When the etch step *HfF4 + HCl(g) → *HfF4-Cl + H (on 1 O), where Cl is shared with Hf (HCl splitting its H-Cl bond) on a-HfO2 with an areal fluorine density of 6.7×10¹⁴ cm⁻² (1.19 nm² cell, Hf site starting with 1.96, 2.03 and 2.03 Å bonds to O and 2.16, 2.18, 2.25 and 2.43 Å bonds to F) is calculated with r²SCAN+rVV10 (remark: one patch of a glass that a learned potential made; one site of one small amorphous model; the saddle covers only a later part of the step; the saddle may be that of another motion; the surface is metastable, as it has a lower form), the Bader charge of the reacting Hf atom at the transition state is 2.78 e, the Bader charge of the reacting O atom at the transition state is -1.35 e, the Bader charge of the reacting Cl atom at the transition state is -0.69 e and the Bader charge of the reacting H atom at the transition state is 0.62 e.